Computed values

DFT (r2SCAN) run on Lu5Ir2 in C2/c, (001) surface, 7.0 Å film finished: density of electronic states g(E) within roughly 0.2 eV on either side of the Fermi level = 0.800 states/eV per atom
r2SCAN+SOC run on PdAg5 in Cmmm finished: density of electronic states g(E) within roughly 0.2 eV on either side of the Fermi level = 0.251 states/eV per atom
HSE12s run on Mg3La4Ge in P4/mmm, (110) face, 5.6 Å thick layer finished: density of electronic states g(E) within roughly 0.2 eV on either side of the Fermi level = 0.942 states/eV per atom
r2SCAN+D3(BJ)-ATM run on Cu2ZnSnSeTe3 in Cm finished: density of electronic states g(E) within roughly 0.2 eV on either side of the Fermi level = 0.053 states/eV per atom
DFT (r2SCAN) run on CuZnTe2 in P3m1, (11-20) face, 8.3 Å thick layer finished: density of electronic states g(E) within roughly 0.2 eV on either side of the Fermi level = 0.471 states/eV per atom
DFT (LDA) run on Ta3Nb2C5 in Immm finished: density of electronic states g(E) within roughly 0.2 eV on either side of the Fermi level = 0.332 states/eV per atom
optB88-vdW run on Mg4Zn3 in P6_3/m, (0001) face, 4.6 Å thick layer (remark: doubtful: the k-mesh, or the interpolation on it, may be too coarse) finished: density of electronic states g(E) within roughly 0.2 eV on either side of the Fermi level = 0.325 states/eV per atom
DFT (r2SCAN) run on PdAuAl4, (101) slab, roughly 14 Å in thickness, a {111} face of the cubic parent, outermost aluminum substituted with tin finished: density of electronic states g(E) within roughly 0.2 eV on either side of the Fermi level = 0.430 states/eV per atom
hybrid DFT (HSE06) run on Pd2Ni6N, (111) slab, thickness: approx. 8 Å, indexing: ordered cell, substitution: Cu for outermost Ni finished: density of electronic states g(E) within roughly 0.2 eV on either side of the Fermi level = 0.322 states/eV per atom, spin polarization near the Fermi level = -40.30 %, largest atomic spin magnetic moment = 0.998 μ_B
HISS run on MgHfCuZn in F-43m, (110) face, 6.7 Å thick layer finished: density of electronic states g(E) within roughly 0.2 eV on either side of the Fermi level = 0.556 states/eV per atom
hybrid DFT (HSE06) run on Hf2PdSi2 in C2/m finished: density of electronic states g(E) within roughly 0.2 eV on either side of the Fermi level = 0.301 states/eV per atom
hybrid DFT (HSE06) run on TiAg2Al, (110) film, about 8 Å thick (remark: doubtful) finished: density of electronic states g(E) within roughly 0.2 eV on either side of the Fermi level = 0.389 states/eV per atom, spin polarization near the Fermi level = 12.79 %